{"formula": "polar orthorhombic HfO2 (space group Pca2_1) with 12.5% of the cations replaced by Sc and 12.5% by Nb", "case": "stress-free, one quasi-random Hf24Sc4Nb4O64 cell", "xc": "r2SCAN+rVV10", "effective coordination number of Sc": 6.6, "mean bond length of Sc [Å]": 2.151, "effective coordination number of Hf": 6.8, "mean bond length of Hf [Å]": 2.127, "effective coordination number of Nb": 6.5, "mean bond length of Nb [Å]": 2.040}
{"formula": "tetragonal (P42/nmc) HfO2 with Sc on 3.12% of the cation sites and F on 1.56% of the anion sites", "case": "stress-free, one quasi-random Hf31ScO63F cell", "xc": "r2SCAN+rVV10", "effective coordination number of Sc": 6.1, "mean bond length of Sc [Å]": 2.119, "effective coordination number of Hf": 6.6, "mean bond length of Hf [Å]": 2.138, "effective coordination number of O": 3.3, "mean bond length of O [Å]": 2.137}
{"formula": "vacancy-compensated antipolar Pbca-Hf0.5Zr0.5O2 (3.12 cation% La, 3.12 cation% Sc, 1.56% of O sites vacant)", "case": "stress-free, one quasi-random Hf15Zr15LaScO63 cell", "xc": "r2SCAN+rVV10", "effective coordination number of Sc": 6.7, "mean bond length of Sc [Å]": 2.168, "effective coordination number of O": 3.4, "mean bond length of O [Å]": 2.139}
{"formula": "tetragonal P42/nmc Hf0.5Zr0.5O2 with Sc substituting 6.25% of the cation sites and charge-compensating vacancies on 1.56% of the O sites", "case": "clamped to the polar phase's (111) plane at -3% biaxial strain, in its own lowest orientation, one quasi-random Hf15Zr15Sc2O63 cell", "xc": "r2SCAN+rVV10", "remark": "the tetragonal cell is distorted, and is tetragonal only on average", "effective coordination number of Sc": 6.0, "mean bond length of Sc [Å]": 2.138, "effective coordination number of Hf": 6.4, "mean bond length of Hf [Å]": 2.116, "effective coordination number of Zr": 6.3, "mean bond length of Zr [Å]": 2.131}
{"formula": "polar orthorhombic ZrO2 (space group 29) with cation-site Sc at 18.8% and compensating O vacancies on 4.69% of the O sublattice", "case": "stress-free, one quasi-random Zr26Sc6O61 cell", "xc": "r2SCAN+rVV10", "remark": "a more distorted form of the stress-free polar phase is lower", "effective coordination number of Sc": 6.0, "mean bond length of Sc [Å]": 2.120, "effective coordination number of Zr": 6.6, "mean bond length of Zr [Å]": 2.142, "effective coordination number of O": 3.4, "mean bond length of O [Å]": 2.139}
{"formula": "polar orthorhombic (Pca21) ZrO2 with Sc on 6.25% of the cation sites and compensating vacancies on 1.56% of the O sites", "case": "clamped to the polar phase's (111) plane at +3% biaxial strain, in its own lowest orientation, one quasi-random Zr30Sc2O63 cell", "xc": "r2SCAN+rVV10", "remark": "the best-oriented polar phase is strongly distorted", "effective coordination number of Sc": 5.8, "mean bond length of Sc [Å]": 2.134, "effective coordination number of Zr": 6.4, "mean bond length of Zr [Å]": 2.147, "effective coordination number of O": 3.3, "mean bond length of O [Å]": 2.149}
{"formula": "polar orthorhombic HfO2 (space group 29) with cation-site Sc at 12.5% and compensating O vacancies on 3.12% of the O sublattice", "case": "(001) film at +2% biaxial strain, one quasi-random Hf28Sc4O62 cell", "xc": "r2SCAN+rVV10", "effective coordination number of Sc": 5.8, "mean bond length of Sc [Å]": 2.132, "effective coordination number of Hf": 6.5, "mean bond length of Hf [Å]": 2.137, "effective coordination number of O": 3.4, "mean bond length of O [Å]": 2.137}
{"formula": "t-phase ZrO2 (space group P42/nmc) with 12.5 cation% Sc and 12.5 cation% Ta", "case": "stress-free, one quasi-random Zr24Sc4Ta4O64 cell", "xc": "r2SCAN+rVV10", "effective coordination number of Sc": 6.3, "mean bond length of Sc [Å]": 2.155, "effective coordination number of Zr": 6.6, "mean bond length of Zr [Å]": 2.148, "effective coordination number of Ta": 5.2, "mean bond length of Ta [Å]": 1.973}